Simulation summary

According to rev-vdW-DF2//r2SCAN+rVV10, the reaction O-H* + Ru(EtCp)(NC4H4) → O-Ru(EtCp)* + pyrrole (Ru(EtCp)(NC4H4) = (ethylcyclopentadienyl)(pyrrolyl)ruthenium) on amorphous TiO2 with 4.1 OH per nm² (1.46 nm² cell) (remark: not checked against measurements; one patch of a glass that a learned potential made) has a reaction energy to the adsorbed products, relative to the separated reactants of -1.20 eV, a net reaction energy with reactants and products at infinite separation of -0.33 eV, an overall energy change from isolated reactants to isolated products (with annealing of the surface) of -0.51 eV and a desorption energy of the gaseous by-product of 0.87 eV.